First-principles data

[r2SCAN] Na2CuAs [Cmcm, #63]: bulk modulus B = 34 GPa
[r2SCAN] (10-10)-oriented FeCoSi surface [P-62m, #189], 10.1 Å thick layer: electronic DOS in a window of about ±0.2 eV centered on the Fermi energy = 0.593 states/eV per atom, DOS spin polarization near EF = -50.33 %, maximum local spin moment = 2.863 μ_B
[vdW-DF-cx] zirconium monogermanide [Cmcm, #63] (remark: doubtful: it includes the strain energy of another functional's geometry): ΔEf = -0.86 eV atom⁻¹
[HSE06] Hf2Pt3Pd, (110) film, ~7 Å thick, outermost Pd replaced by Rh: calculated bandgap energy = 0.00 eV
[MACE-MPA-0 (machine-learned potential)] B4PAsSb2 [I-42m, #121], neutral Sb-on-As antisite defect (Sb_As), 32-atom host supercell, chemical potentials taken from the elemental phases: E_f = 0.81 eV
[HSE06] scheelite-type strontium chromate: calculated Eg^dir = 4.085 eV
[r2SCAN] (100)-oriented antiperovskite Sr3GeO surface [Pnma, #62], 14.2 Å thick layer: E_vac − E_VBM = 1.86 eV
[r2SCAN] Fe4IrAl5, (110) film, ~8 Å thick, outermost Al replaced by In: electronic DOS in a window of about ±0.2 eV centered on the Fermi energy = 0.478 states/eV per atom, DOS spin polarization near EF = -25.22 %, maximum local spin moment = 2.749 μ_B
[BLYP] ZrNbW4 [F-43m, #216], Hf atom occupying a Zr lattice site (Hf_Zr), on 1 of 4 sublattice sites (remark: doubtful: it includes the strain energy of another functional's geometry): substitution energy E_sub = -0.06 eV
[AM05] Ag3Cu2 [P4/nmm, #129] (remark: doubtful: it includes the strain energy of another functional's geometry): ΔEf = 0.04 eV atom⁻¹
[HSE06] (001)-oriented Tl2CdGeSe4 surface [I-42m, #121], 10.0 Å thick layer: calculated bandgap energy = 0.29 eV [observed: bulk Tl2CdGeSe4 (tetragonal, I-42m): band gap 1.71 eV]
[PBEsol] NaTi7Al4N4 [Aem2], far pair: electronic DOS in a window of about ±0.4 eV centered on the Fermi energy = 0.414 states/eV per atom
[TASK] (100)-oriented RhAsP surface [P21, #4], 16.2 Å thick layer: E_vac − E_VBM = 5.11 eV
[PBEsol] Ge2Te2S [Cmc21], (100) surface, 3.8 Å film: workfunction = 5.00 eV
[r2SCAN] LaPtSiGe [Amm2]: electronic DOS in a window of about ±0.4 eV centered on the Fermi energy = 0.339 states/eV per atom, isotropic shear modulus μ (Hill approximation) = 56.55 GPa, VRH Young's modulus = 145.8 GPa, ΔH_mix relative to LaPtGe2 (Cmcm) and LaPtSi2 (Cmcm) = 9.424 meV per atom, Poisson's ratio (Hill) = 0.289, speed of sound (longitudinal, polycrystalline) = 4.646 km s⁻¹
[r2SCAN] (110)-oriented Zr4CN surface [I41md, #109], 8.1 Å thick layer: workfunction = 3.13 eV
[r2SCAN] (110)-oriented MgIrAgIn surface [F-43m, #216], 4.6 Å thick layer: surface energy = 1.04 J/m2
[PET-MAD-S 1.6+D3(BJ) (machine-learned potential)] Al2Se5 [Cc, #9]: ΔEf = -0.68 eV atom⁻¹
[HSE06] VCrB2 [Amm2, #38], neutral vacant B site (Va_B) (site 2 of 2), 28-atom host supercell, chemical potentials taken from the elemental phases (remark: doubtful: it includes the strain energy of another functional's geometry): E_f = 2.30 eV
[PET-MAD-S 1.6 (machine-learned potential)] (001)-oriented Hf5Ru6Sn surface [Immm, #71], 20.4 Å thick layer: surface energy = 2.82 J/m2
[PBEsol] Cu3SbTe4 [I-42m]: volume per atom = 27.2 Å^3/atom
[PBEsol] Ca2Pd6Si [R-3m, #166]: unit-cell parameter a = 5.923 Å, unit-cell parameter c = 15.14 Å, theoretical density = 8.085 g/cc, mean NN distance = 2.444 Å, minimum nearest-neighbour distance = 2.293 Å
[PBEsol] ordered In0.2Ga0.2Al0.6P [P1, #1], Ge atom occupying an Al lattice site (Ge_Al) (site 2 of 3), on 1 of 12 sublattice sites (remark: doubtful): substitution energy E_sub = 1.81 eV
[LDA] Pd2TlSe3 [P-3m1, #164], Al atom occupying a Tl lattice site (Al_Tl), 25% Al substitution: calculated energy gap between occupied and unoccupied states = 0.000 eV